Simulation summary

formula	system	method	remark	energy relative to the wurtzite phase [meV per formula unit]
rock salt GaN with Ca on 25% of the cation sites and Sn on 25% of the cation sites	stress-free, one quasi-random Ga24Ca12Sn12N48 cell	HSE06 on r2SCAN+rVV10 geometries	the same calculation in r2SCAN+rVV10 missed its lab check	320.1
zinc and germanium co-doped zinc blende GaN, 16.7 at.% Zn and 16.7 at.% Ge on the cation sublattice	cell and ions relaxed to zero stress, single Ga32Zn8Ge8N48 SQS cell	r2SCAN+rVV10	not checked against measurements	-11.8
rock salt AlN with Mg on 16.7% of the cation sites and Ge on 16.7% of the cation sites	stress-free, one quasi-random Al32Mg8Ge8N48 cell	DFT-PBEsol	the same calculation in r2SCAN+rVV10 missed its lab check	250.6
indium and lutetium co-doped AlN, rocksalt phase, at 4.17% and 4.17% of the cation sites, respectively	cell and ions relaxed to zero stress, single Al44In2Lu2N48 SQS cell	r2SCAN+rVV10	this method missed its lab check	351.8
B1-phase ZnO with Mn occupying 16.7% of cation sites	cell and ions relaxed to zero stress, single Zn40Mn8O48 SQS cell	DFT-r2SCAN	the same calculation in r2SCAN+rVV10 missed its lab check; a structure has almost no gap, so the k-mesh may be too coarse	170.4
beryllium and tin co-doped zinc blende GaN, 25 at.% Be and 25 at.% Sn on the cation sublattice	cell and ions relaxed to zero stress, single Ga24Be12Sn12N48 SQS cell	HSE06 on r2SCAN+rVV10 geometries	not checked against measurements	19.6
B1-phase Zn0.67Mg0.33O with Sr occupying 4.17% of cation sites	cell and ions relaxed to zero stress, single Zn30Mg16Sr2O48 SQS cell	DFT-PBEsol	the same calculation in r2SCAN+rVV10 missed its lab check	83.4
lithium and indium co-doped zinc blende ZnO, 25 at.% Li and 25 at.% In on the cation sublattice	cell and ions relaxed to zero stress, single Zn24Li12In12O48 SQS cell	DFT-r2SCAN	not checked against measurements	39.0
rock salt GaN with Sr on 4.17% of the cation sites and Ti on 4.17% of the cation sites	stress-free, one quasi-random Ga44Sr2Ti2N48 cell	r2SCAN+rVV10	this method missed its lab check	782.0
rock salt Al0.75Sc0.25N with As on 2.08% of the anion sites	cell and ions relaxed to zero stress, single Al36Sc12N47As SQS cell	DFT-PBEsol	the same calculation in r2SCAN+rVV10 missed its lab check	138.9
zinc blende ZnO with Se on 8.33% of the anion sites	variable-cell relaxation to zero stress, Zn48O44Se4 supercell	HSE06 on r2SCAN+rVV10 geometries	not checked against measurements	25.9
rock salt ZnO with Li on 4.17% of the cation sites and Sc on 4.17% of the cation sites	stress-free, one quasi-random Zn44Li2Sc2O48 cell	DFT-r2SCAN	the same calculation in r2SCAN+rVV10 missed its lab check	155.5